PBE+D3(BJ) predicts that MoReTe4 (space group #187) has an atomic volume of 24.0 Å³/atom.